Computed values

[transition-state theory on HSE06-D3(BJ)//r²SCAN+rVV10] amorphous SiO2 with 4.1 OH per nm², reaction O-[C3H9Si]* + NiCp2 → O-Ni(C5H5)* + [C3H9Si]C5H5 (NiCp2 = bis(cyclopentadienyl)nickel) at a full inhibitor layer of (dimethylamino)trimethylsilane (bound by SiMe3(NMe2) + H* → SiC3H9* + C2H7N; 2.8 per nm²), less one molecule per cell,, 1.45 nm² cell, gas at 10 Pa (remark: not checked against measurements; a higher saddle may lie on the way; an unconfirmed saddle; one patch of a glass that a learned potential made; the slab has a lower form; with estimated vibrations): decadic logarithm of the rate coefficient in s⁻¹ for reaction out of the adsorbed state at 250 °C = -23.1
[transition-state theory on r²SCAN+rVV10] Ru(0001) precovered with one monolayer of H in threefold fcc hollows, reaction HfCp(NMe2)3 → Hf(C5H5)(NMe2)2* + NMe2* (HfCp(NMe2)3 = (cyclopentadienyl)tris(dimethylamido)hafnium), 1.01 nm² cell, gas at 10 Pa (remark: this method missed its lab check on sticking probabilities; a lower, reacted state exists; an approximate top, which may be no true saddle; another reaction may be faster; crowded by its periodic images; with estimated vibrations): decadic logarithm of the rate coefficient in s⁻¹ for reaction out of the adsorbed state at 250 °C = -0.6
[transition-state theory on r²SCAN+rVV10] W(110) (clean surface), reaction HfCp(NMe2)3 → C11H22HfN3* + H* (by C-H scission; HfCp(NMe2)3 = (cyclopentadienyl)tris(dimethylamido)hafnium) at a full inhibitor layer of octylphosphonic acid (bound by OctPO3H2 → PC8H18O3* + ½ H2; 5.4 per nm²), 1.48 nm² cell, gas at 10 Pa (remark: not checked against measurements; a surface atom is drawn up, over an unknown barrier; from a constrained structure, not a true saddle; with estimated vibrations): decadic logarithm of the rate coefficient in s⁻¹ for reaction out of the adsorbed state at 250 °C = -102.5
[transition-state theory on ωB97M-V//r²SCAN+rVV10] amorphous HfO2 with 6.7 OH/nm², reaction O-H* + Hf(NMe2)4 → O-Hf(NMe2)3* + HNMe2 (Hf(NMe2)4 = tetrakis(dimethylamido)hafnium) at a full inhibitor layer of 1-octanethiol (bound by OctSH + OH* → C8H17S* + H2O; 4.2 per nm²), 1.19 nm² cell, gas at 10 Pa (remark: not checked against measurements; from a constrained structure, not a true saddle; one patch of a glass that a learned potential made; with estimated vibrations): decadic logarithm of the rate coefficient in s⁻¹ for reaction out of the adsorbed state at 250 °C = -37.7
[transition-state theory on optB88-vdW//r²SCAN+rVV10] a-Si3N4 with an areal density of 4.3 per nm² for NH2 and 4.3 per nm² for NH, reaction [C6H5O]* + Hf(NMe2)4 → NMe2* + [C6H5O]Hf(NMe2)3 (Hf(NMe2)4 = tetrakis(dimethylamido)hafnium) at a full inhibitor layer of phenol (bound by phenol → C6H5O* + H*; 1.7 per nm²), less one molecule per cell,, 1.16 nm² cell, gas at 10 Pa (remark: not checked against measurements; from a constrained structure, not a true saddle; its edge-sharing tetrahedra may be unusually reactive; one patch of a glass that a learned potential made; the slab has a lower form; with estimated vibrations): decadic logarithm of the rate coefficient in s⁻¹ for reaction out of the adsorbed state at 250 °C = 0.3
[transition-state theory on rev-vdW-DF2//r²SCAN+rVV10] bare TiN(100), reaction NiCp2 → Ni(C5H5)* + C5H5* (NiCp2 = bis(cyclopentadienyl)nickel) at a full inhibitor layer of butanethiol (bound by BuSH → C4H9S* + ½ H2; 5.6 per nm²), 1.78 nm² cell, gas at 10 Pa (remark: not checked against measurements; from a constrained structure, not a true saddle; the inhibitors move aside, over an unknown barrier; the reference layer relaxed to a lower form; with estimated vibrations): decadic logarithm of the rate coefficient in s⁻¹ for reaction out of the adsorbed state at 250 °C = -51.9
[transition-state theory on ωB97M-V//r²SCAN+rVV10] amorphous Al2O3 with 7.2 OH per nm², reaction Si3H8 → SiH(SiH3)2* + H* (with one of the surface's OH pulled off it and onto the Si in the product's settled form, so that the unit has no bond to the surface), 1.11 nm² cell, gas at 10 Pa (remark: r2SCAN+rVV10 missed its lab check on sticking probabilities; a higher saddle may lie on the way; includes a surface proton's move; one patch of a glass that a learned potential made; the slab has a lower form; with estimated vibrations): decadic logarithm of the rate coefficient in s⁻¹ for reaction out of the adsorbed state at 250 °C = -3.9
[transition-state theory on optB88-vdW//r²SCAN+rVV10] clean (111) face of CoSi2 exposing a Si-Co-Si triple layer, reaction Hf(NMe2)4 → C8H23HfN4* + H* (by C-H scission; Hf(NMe2)4 = tetrakis(dimethylamido)hafnium) at a full inhibitor layer of aniline (bound by aniline → C6H6N* + H*; 3.6 per nm²), less one molecule per cell,, 1.10 nm² cell, gas at 10 Pa (remark: not checked against measurements; an unconfirmed saddle; with estimated vibrations): decadic logarithm of the rate coefficient in s⁻¹ for reaction out of the adsorbed state at 250 °C = -3.6
[transition-state theory on rev-vdW-DF2//r²SCAN+rVV10] Cu(100) (clean surface), reaction [C4H9S]* + Hf(NMe2)4 → NMe2* + [C4H9S]Hf(NMe2)3 (Hf(NMe2)4 = tetrakis(dimethylamido)hafnium) at a full inhibitor layer of butanethiol (bound by BuSH → C4H9S* + ½ H2; 5.9 per nm²), less one molecule per cell,, 1.01 nm² cell, gas at 10 Pa (remark: not checked against measurements; a surface atom is drawn up, over an unknown barrier; an inhibitor lifts off the surface, over an unknown barrier; from a constrained structure, not a true saddle; the reference layer relaxed to a lower form; with estimated vibrations): decadic logarithm of the rate coefficient in s⁻¹ for reaction out of the adsorbed state at 250 °C = -16.8
[transition-state theory on rev-vdW-DF2//r²SCAN+rVV10] wurtzite CoO(0001) with 5.7 bridging OH per nm² (a model of cobalt's native oxide), reaction Ru(tmm)(CO)3 → Ru(tmm)(CO)2* + CO (Ru(tmm)(CO)3 = tricarbonyl(trimethylenemethane)ruthenium) at a full inhibitor layer of (dimethylamino)trimethylsilane (bound by SiMe3(NMe2) + H* → SiC3H9* + C2H7N; 2.8 per nm²), 1.40 nm² cell, gas at 10 Pa (remark: not checked against measurements; from a constrained structure, not a true saddle; this method nearly closes the oxide's gap; with estimated vibrations): decadic logarithm of the rate coefficient in s⁻¹ for reaction out of the adsorbed state at 250 °C = -21.3
[transition-state theory on HSE06-D3(BJ)//r²SCAN+rVV10] Cu2O(100) with 5.6 bridging OH per nm² (a model of copper's native oxide), reaction [C4H9S]* + MoCl5 → Cl* + [C4H9S]MoCl4 at a full inhibitor layer of butanethiol (bound by BuSH + OH* → C4H9S* + H2O; 5.6 per nm²), 1.43 nm² cell, gas at 10 Pa (remark: not checked against measurements; a higher saddle may lie on the way; a surface atom is drawn up, over an unknown barrier; from a constrained structure, not a true saddle; includes a rearrangement of the surface; its electronic state is in doubt; the adsorbed precursor is ionized, so this holds only at about one per cell; the top may be a constrained point on the way into the layer; with estimated vibrations): decadic logarithm of the rate coefficient in s⁻¹ for reaction out of the adsorbed state at 400 °C = -5.5
[transition-state theory on optB88-vdW//r²SCAN+rVV10] dimerized Si(100)-(2×1) slab bearing one NH2 per dimer along one side of the row and one H per dimer along the other, reaction N-H* + HfCl4 → N-HfCl3* + HCl, 1.18 nm² cell, gas at 10 Pa (remark: r2SCAN+rVV10 missed its lab check on sticking probabilities; with estimated vibrations): decadic logarithm of the rate coefficient in s⁻¹ for reaction out of the adsorbed state at 250 °C = 3.6
[transition-state theory on optB88-vdW//r²SCAN+rVV10] Si0.5Ge0.5(100), with OH on each dimer's Si and H on its Ge, on alternate sides of the row, reaction Ru(EtCp)2 → Ru(EtCp)* + EtCp* (with further changes of bonds, opening one of the surface's Si-Ge bonds; Ru(EtCp)2 = bis(ethylcyclopentadienyl)ruthenium), 1.22 nm² cell, gas at 10 Pa (remark: r2SCAN+rVV10 missed its lab check on sticking probabilities; a higher saddle may lie on the way; one random arrangement of the alloy; with estimated vibrations): decadic logarithm of the rate coefficient in s⁻¹ for reaction out of the adsorbed state at 250 °C = -17.7
[transition-state theory on HSE06-D3(BJ)//r²SCAN+rVV10] model native oxide of Mo: a-MoO3, 4.1 OH nm⁻², reaction [C2H3O2]* + MoCl5 → Cl* + [C2H3O2]MoCl4* at a full inhibitor layer of acetic acid (bound by AcOH + OH* → C2H3O2* + H2O; 4.1 per nm²), 1.46 nm² cell, gas at 10 Pa (remark: not checked against measurements; a structure isn't fully relaxed; from a constrained structure, not a true saddle; one patch of a glass that a learned potential made; the reference layer relaxed to a lower form; with estimated vibrations): decadic logarithm of the rate coefficient in s⁻¹ for reaction out of the adsorbed state at 400 °C = 5.7
[transition-state theory on rev-vdW-DF2//r²SCAN+rVV10] bare Pnma-NiSi(010) (b < a, c), reaction MoO2Cl2 → MoOCl2* + O* at a full inhibitor layer of butanethiol (bound by BuSH → C4H9S* + H*; 4.4 per nm²), less one molecule per cell,, 1.13 nm² cell, gas at 10 Pa (remark: not checked against measurements; from a constrained structure, not a true saddle; the rate leaves out the wait in a deeper state, so may be far too fast; the reference layer relaxed to a lower form; the slab has a lower form; the top may be a constrained point on the way into the layer; with estimated vibrations): decadic logarithm of the rate coefficient in s⁻¹ for reaction out of the adsorbed state at 400 °C = 8.7